Crystal; Symmetry; Method; Mean atomic volume [Å³ per atom]
Mn₅Pb₂Sr₃O₁₅; #123; r2SCAN+U; 11
Ta₃I₄Cl₃; #205; rev-vdW-DF2; 29
Ga₂V₃B₄; #187; DFT (PBE); 11
Ca2NiOsO6; P21/c; r2SCAN meta-GGA; 11
Ni₂Lu₄C₅; #25; r2SCAN meta-GGA; 13
Ni₃FeN; #221; r2SCAN meta-GGA; 10
FeK₂F₄; #139; HSE06 hybrid DFT; 16
hypochlorous acid; #82; r2SCAN+D4; 21
iron oxyfluoride; #157; r2SCAN+rVV10; 11
He2FeSiF6; I4/mmm; r2SCAN+U; 11
Bi₂TeS₂; #12; r2SCAN+D4; 29
Pt₂CoNiO₆; #65; HSE06 hybrid DFT; 10
LuCsS₂; #194; r2SCAN+rVV10; 27
CsCuAu2Te2; Cccm; r2SCAN meta-GGA; 31
GdLaF₆; #187; r2SCAN meta-GGA; 13
ReFeCa₂O₆; #14; DFT (PBE); 12